Calculated properties

At the r²SCAN level, a Ga atom (bonded to 4 O; 2.43 Å from the defect) at interstitial H (charge -1; as a hydroxyl; nearest metals Ga at 2.4 Å, In at 2.5 Å, Zn at 2.6 Å, In at 2.6 Å and Ga at 3.5 Å) in amorphous phase of InGaZnO4 (3 K/ps quench) (remark: such values missed their lab check; a learned potential made the glass; metals trap two of the electrons, and in HSE06 such forms are almost never as stable as charge +1; includes a lasting rearrangement of the glass) shows a C_Q (e²qQ/h) of ⁷¹Ga of -24.9 MHz and an asymmetry parameter η of the electric field gradient tensor of 0.84.